Computed values

the gas-phase oxidative addition NiCl2 + HBr → NiHBrCl2 by ωB97X-D3(BJ) (remark: spin-contaminated; a species has a lower, rearranged form) -> Br-H distance (broken bond, in the product) 3.87 Å, Br-H Mayer bond order (broken bond, in the product) 0.03, Ni-Br distance (new bond in the product) 2.46 Å, Ni-Br Mayer bond order (new bond in the product) 0.45, Ni-H distance (new bond in the product) 1.42 Å, Ni-H Mayer bond order (new bond in the product) 0.77